Computed values

ottemannite Sn2S3, gap: HSE06, wavelength: 589, thickness: 500 by r2SCAN+rVV10 with independent particles and HSE06's gap => polarization anisotropy of the absorption onset 0.34 eV, α at λ = 589 nm 2.54 per μm, theoretical maximum solar cell efficiency for a film 500 nm thick 25.3 %, high-frequency dielectric constant ε∞ in the independent-particle approximation 8.66
TaMoC [P21212] by DFT-r2SCAN => net spin moment 0.00 Bohr magnetons per atom